DFT results

ordered Al0.25In0.75P0.25As0.75 (No. 8) was studied in AM05 (remark: doubtful: it includes the strain energy of another functional's geometry), where its ΔH_mix relative to In4PAs3 (C2/m) and Al4PAs3 (C2/m) equals 14.61 meV/atom.